[mTASK] Al2PSb (P3m1), +3% biaxial strain in the (0001) plane: calculated smallest direct gap = 1.655 eV
[PBEsol] Ti6SeO5 (P-62m), biaxial ε∥ = +1%, (10-10) plane (remark: without LO-TO splitting): top optical phonon = 471 cm⁻¹
[HSE06] Ga7P3As2Sb2 (R3m): volume = 23 Å³ per atom
[MACE-MPA-0 (machine-learned potential)] MgSnCl6 (R-3): volume = 25 Å³ per atom
[LDA] Ru5NiAl6 (P4/mmm) (remark: doubtful: it includes the strain energy of another functional's geometry): energy of formation = -0.6 eV per atom
[PBEsol] NbCu (P4/mmm) (remark: without LO-TO splitting): top optical phonon = 239 cm⁻¹
[MACE-MPA-0 (machine-learned potential)] ZrRhCuSn (F-43m) (remark: without LO-TO splitting): top optical phonon = 180 cm⁻¹
[HSE06] Sr5CaAg4Zn2 (C2/m): energy of formation = -0.2 eV per atom
[PET-OMAD-S+D3(BJ) (machine-learned potential)] CuAlTe2 (Pm), at 1 GPa (remark: doubtful): volume = 22 Å³ per atom
[r2SCAN] Hf2TaV3N6 (R32): density of states within about 0.4 eV of the Fermi level = 0.421 states/eV per atom
[HSE06] LiBeZrAu (F-43m): calculated smallest direct gap = 1.339 eV
[evGW@r2SCAN] La2PbSnO6 (R-3): calculated smallest direct gap = 4.549 eV
[HSE06] Al3InPAsSb2 (Amm2): calculated smallest direct gap = 1.139 eV, hole mass (harmonic mean over directions) = 0.213 m_e
[SevenNet-l3i5 (machine-learned potential)] Al3B2As5 (R3m) (remark: without LO-TO splitting): top optical phonon = 628 cm⁻¹
[r2SCAN] SrCa5O6 (C2/m), biaxial ε∥ = -1.5%, (001) plane: lowest optical phonon at the zone centre (negative if imaginary) = 158.5 cm⁻¹, mean electronic relative permittivity = 3.539, long-wavelength refractive index (mean over directions) = 1.881
[r2SCAN+D3(BJ)] α-As2Te3 (C2/m), -2% biaxial strain in the (001) plane: calculated band gap = 0.4 eV [expt.: unstrained As2Te3 (C2/m): band gap 1.0 eV (298 K)]
[r2SCAN] Ga2AlPSb2 (P3m1): lattice constant a = 4.192 Å, lattice constant c = 10.30 Å, density = 4.670 g/cm³, mean distance to the nearest neighbour = 2.510 Å, shortest distance from P to its first shell of neighbours = 2.359 Å, longest distance from P to its first shell of neighbours = 2.515 Å
[DD-RSH-CAM] K2GaH5 (P4/mmm): calculated band gap = 3.4 eV
[HSE06+BSE] InNbO4 (Pnc2): binding energy of the lowest direct exciton = 0.752 eV, energy of the lowest bright exciton = 4.385 eV, refractive index at 589 nm with excitons = 2.258
[r2SCAN] Te (P3121), +1% [0001] uniaxial strain: lowest optical phonon at the zone centre (negative if imaginary) = 81.05 cm⁻¹
[r2SCAN] HfZrAl4 (F-43m) (remark: doubtful): resistivity at 300 K = 30 μΩ cm
[r2SCAN] Ga3AlSbAs3 (Pmm2) (remark: doubtful): mean electron mass = 0.15 electron masses
[HSE06] Au4Ca4BiSb3 (P-43m): density of states within about 0.4 eV of the Fermi level = 0.042 states/eV per atom, shear modulus (Hill average) = 30.46 GPa, Young's modulus (Hill average) = 78.29 GPa, highest zone-centre vibration of the computed cell = 202.8 cm⁻¹, energy of mixing from AuCaBi and AuCaSb in the F-43m structure = 1.942 meV/atom, Poisson's ratio (Hill average) = 0.285
[HSE06] Fe9AlZn2 (P-3m1): calculated band gap = 0.0 eV